First-principles data

pristine Ru(0001), reaction CoCp(CO)2 → C7H4CoO2* + H* (by C-H scission; CoCp(CO)2 = dicarbonyl(cyclopentadienyl)cobalt) at a full inhibitor layer of butanethiol (bound by BuSH → C4H9S* + ½ H2; 5.7 per nm²), less one molecule per cell,, cell footprint 1.57 nm² | optB88-vdW//r²SCAN+rVV10 (remark: not checked against measurements) | transition-state energy (relative to the separated reactants): 0.19 eV | activation barrier (from the adsorbed state): 0.94 eV | shift of the transition-state energy by the inhibitor (inhibited less uninhibited surface, each at its best site): 2.61 eV | reaction energy (from the separated reactants to the adsorbed products): -0.26 eV
isolated neutral B–Nb diatomic system, lowest-energy state found, zero impact parameter, as a function of c.m. collision energy | scalar-relativistic Hartree-Fock (remark: not checked against measurements) | distance of closest approach (at 3 eV): 1.499 Å | distance of closest approach (at 10 eV): 1.265 Å | distance of closest approach (at 30 eV): 1.043 Å | distance of closest approach (at 100 eV): 0.800 Å | distance of closest approach (at 300 eV): 0.580 Å | distance of closest approach (at 1000 eV): 0.3783 Å
HfZrO4 (P21), C on Hf's site, an ordered alloy | HSE (remark: the host's gap may be too narrow) | transition level above valence band (0/-2): 4.30 eV | transition level below conduction band (0/-2): 1.44 eV | transition level above valence band (-2/-4): 4.93 eV | transition level below conduction band (-2/-4): 0.82 eV
the gas-phase dissociative ionization e⁻ + SiH3(SMe) → SiH2(SMe) + H⁺ + 2 e⁻ | PBE0-D3(BJ)//ωB97X-D3(BJ) (remark: not checked against measurements) | thermochemical threshold energy at 0 K: 17.22 eV
SiO₂ (amorphous, densified), one HF molecule, bottleneck of one cell, ring = 6 Si + 6 O, d(bottleneck center–nearest atom) = 1.8 Å in the unperturbed host, guest–host d_min = 1.38 Å for H···O | r²SCAN on r²SCAN+rVV10 geometries (remark: not checked against measurements; the glass is a bond-switching model) | barrier to permeation (highest point of the easiest path through the glass, relative to the free gas): 1.18 eV | barrier to diffusion (highest point of the easiest path through the glass, relative to the lowest site): 1.48 eV
reaction Rh(acac)(CO)2(g) → Rh(s) + 13/4 C(s) + 2 CO2(g) + 7/4 CH4(g), acac: acetylacetonate | r²SCAN+rVV10//rev-vdW-DF2 (remark: this method missed its lab check, putting depositions too far uphill) | electronic reaction energy: -2.56 eV | reaction free energy with each gas at 1 bar (200 °C): -4.16 eV | reaction free energy with each gas at 1 bar (300 °C): -4.46 eV | reaction free energy with each gas at 1 bar (400 °C): -4.75 eV
TiO₂ (anatase, 16 f.u. cell, 1 Sn in place of Ti), P-4m2, stress-free | r²SCAN+rVV10 (remark: not checked against measurements) | mean bond length of Ti: 1.947 Å | shortest bond of Ti: 1.891 Å | effective coordination number of Ti: 5.9 | largest displacement of Ti from its ideal site: 0.07 Å | mean bond length of Sn: 2.026 Å | shortest bond of Sn: 2.009 Å
monoclinic indium gallium zinc oxide (No. 10), V_Zn-Mg_Zn complex, Ga and Zn ordered in rows, charge -1, spin 1/2, about C1 symmetry, nucleus: Ga with 4 O at 1.82 to 1.89 Å, 2.39 Å from the atom with the most spin | DD-PBE0 on HSE06 geometries (remark: this charge is never the stable one) | quadrupole coupling eQVzz/h of ⁶⁹Ga: -20.0 MHz | net spin on the atom (in its Voronoi cell): -0.005 electrons
MgZn2-type ZrOs₂, at the r2SCAN equilibrium geometry | LAK | ballistic conductance per area (across the (0001) plane): 0.583 ×10¹⁵ S/m² | ballistic conductance per area (across the (10-10) plane): 0.397 ×10¹⁵ S/m² | ballistic conductance per area (across the (11-20) plane): 0.402 ×10¹⁵ S/m² | ballistic conductance per area (across the (10-11) plane): 0.458 ×10¹⁵ S/m²
bare Mo(110), tetrakis(dimethylamido)molybdenum adsorbed on a full inhibitor layer of bis(dimethylamino)dimethylsilane (bound by SiMe2(NMe2)2 → SiC6H17N2* + ½ H2; 2.0 per nm²), 1.54 nm² cell | r²SCAN+rVV10 | shortest distance from the molecule's H to an inhibitor's H: 2.08 Å | height of the precursor's Mo above the undisturbed layer's top heavy atom: 2.9 Å | net Bader charge of the adsorbed molecule: 0.00 e
gas-phase reaction SeH(SMe) → SeH + SMe | PBE0-D3(BJ) | Se-S distance to the leaving ligand in the reactant: 2.180 Å | total Wiberg-Mayer bond order to the leaving ligand: 1.02 | relaxed force constant of the bond that breaks: 236 N/m | Bader charge on the leaving ligand in the reactant: -0.09 e | electronic dissociation energy to unrelaxed fragments: 256 kJ/mol
CH₂CC(ads) on NbSi₂(10-12) with Si termination | RPBE//rev-vdW-DF2 (remark: the same calculation in rev-vdW-DF2 missed its lab check) | formation energy (against CH4(g) and H2(g)): 4.40 eV